With rev-vdW-DF2, we obtain for subsurface interstitial O under the Ru/Si-terminated CsCl-type RuSi(110) surface (the most weakly bound atom of an adsorbed layer of 5.5 O atoms/nm² (4 per cell), with the others left on the surface, most stable site 2.15 to 4.3 Å deep) (remark: this method missed its lab check on pure metals; the layer reconstructs the surface, and other reconstructions may be lower) an energy relative to O on the surface of 3.30 eV.
With RPBE//r2SCAN+rVV10, we obtain for the reaction SiH3CH3(g) → SiH2CH3* + H* (dissociative adsorption; SiH2CH3 goes to the C atom and H to the Si atom) at an atom of a step's edge and the lower terrace's nearest (bare Si and bare C) on stepped 4H-SiC(000-1) surface with bilayer steps, H-terminated except at the reaction site (surface cell area 2.62 nm²) (remark: r2SCAN+rVV10 missed its lab check on barriers; a barrierless path may exist; a lower path may exist; the saddle may be that of another motion) an activation barrier (from the adsorbed state) of 0.04 eV, a transition-state energy (relative to the separated reactants) of 0.11 eV, a reverse barrier of 1.64 eV and an overall barrier (largest rise from any state to a later one) of 0.11 eV.
With r2SCAN+rVV10, we obtain for one H2O molecule in amorphous-phase Al₂O₃ (energetically preferred site in one glass model, centered 2.1 Å from the nearest atom of the unperturbed network, closest approach H–O at 1.37 Å, guest at rest) (remark: a learned potential made the glass; for the intact gas, which may also react with the glass) a harmonic wavenumber of the guest with the glass held still (7th highest mode) of 470 cm-1, a harmonic wavenumber of the guest with the glass held still (8th highest mode) of 330 cm-1 and a harmonic wavenumber of the guest with the glass held still (9th highest mode) of 280 cm-1.
Calculations on the reaction Si-F + HF → Si-F + HF of one molecule with one Si-F bond in fluorosilicate glass (SiOF) with 7 atomic percent fluorine (model composition Si₃₆F₈O₆₈) (mean of representative bonds, n = 3) with PBE0-D3(BJ) on r2SCAN+rVV10 geometries (remark: the same calculation in r2SCAN+rVV10 missed its lab check on reaction energies; the glass is a bond-switching model; an exchange, so it measures only a rearrangement of the glass) yield a reaction energy (from the free gas and the empty glass, with the by-product removed to the gas, negative if favourable) of 0.00 eV.
With rev-vdW-DF2//r2SCAN+rVV10, we obtain for the etch step *Hf + *OH + HF(g) → *Hf-F + H2O(g) (HF turning OH into H2O) on hydroxylated monoclinic HfO₂(001), with 7.6 bridging OH per nm² (surface unit cell of 1.06 nm²) (remark: not checked against measurements; a better way to the gas may need less) a desorption energy of the gaseous product of 0.56 eV.
Calculations on an O atom (in C2H5O; bonded to C, and to W of the surface) of reacted Si(OEt)4 (split into C6H15O3Si (on W) and C2H5O (on W)) on clean W(110) surface (areal coverage of 0.88 per square nanometer) with r2SCAN on r2SCAN+rVV10 geometries (remark: other products may be lower) yield a Bader charge of O (ground state) of -1.15 e, a Bader charge of O (with the core hole, counting its charge) of -0.73 e and an adsorbate's gain of Bader electrons with the core hole (which overstates the charge transfer) of 0.57.
Calculations on an interstitial Ba impurity in hydrogenated silicon nitride dielectric (amorphous SiN:H, [H] = 20 at.%) (E_F halfway between the valence and conduction band edges) with PBEsol on r2SCAN geometries (remark: not checked against measurements; the glass is a bond-switching model; no lower charge was tried) yield a most stable charge state of 0.00 e.
Calculations on an I atom (bonded to Hf; one of 4 alike) of intact adsorbed HfI4 on amorphous SiO2 with 4.1 Si-CH3 per nm² (coverage 0.69 per nm²) with PBEsol ΔSCF on r2SCAN+rVV10 geometries (remark: not checked against measurements; one small patch, and a learned potential made the glass; at best metastable, as a reacted form is lower) yield a core-level I 3d5/2 binding-energy shift (relative to I bonded to Hf in gaseous HfI4) of -2.49 eV.
Calculations on B on Ta's site in amorphous TaN (mean over sites) with RPBE on r2SCAN geometries (remark: not checked against measurements; a learned potential made the glass; some hops don't start from their lowest state; sites were chosen for an easy hop of the host's atom) yield a barrier to hop into a neighbouring Ta vacancy of 1.74 eV.
Calculations on clean GaN(10-10) with adsorbed BCl₃ (coverage 1.01 per nm², reacted: split into BCl2 (on N) and Cl (on Ga), 1 B-Cl bond opened) with rev-vdW-DF2//r2SCAN+rVV10 (remark: not checked against measurements; other products may be lower) yield a reactive adsorption energy from the gas (negative if exothermic) of -2.94 eV.
Calculations on a free-standing 1.37 nm thick (111) film of Mo [Im-3m] (15 atomic layers, 300 K, current along [10-1]) with PBEsol + non-self-consistent spin-orbit coupling on rescaled r2SCAN geometries (remark: not checked against measurements) yield a ballistic conductance per width (Fermi level shifted by -0.2 eV) of 10.9 G₀/nm, a ballistic conductance per width (Fermi level shifted by -0.1 eV) of 8.87 G₀/nm, a ballistic conductance per width (Fermi level shifted by +0.1 eV) of 8.23 G₀/nm and a ballistic conductance per width (Fermi level shifted by +0.2 eV) of 7.06 G₀/nm.
With LDA on r2SCAN+rVV10 geometries, we obtain for Sc in place of Al paired with O in place of N at the 180° domain wall on (21-30) in wurtzite AlN (an IDB* with a kink every 2½ cells, whose step moves those kinks, charge +1, defect at (0.333, 0.667, 0) and (0.333, 0.667, 0.5) of the non-polar parent's cell, one defect per 82 Å² of wall) (remark: not checked against measurements) a barrier for the same area of wall without the defect of 0.976 eV.